## orthorhombic tantalum nickel boride (TaNiB) (space group Cmcm)
PBE results
bulk modulus K: 256 GPa

## hexagonal TbHTe (space group P6̄m2)
r2SCAN+rVV10 results
bulk modulus K: 78 GPa

## monoclinic CeOF₂ (space group P2₁/c)
r2SCAN results
bulk modulus K: 124 GPa

## trigonal sodium palladium carbide (Na₂PdC₂) (space group P3̄m1)
r2SCAN+rVV10 results
bulk modulus K: 51 GPa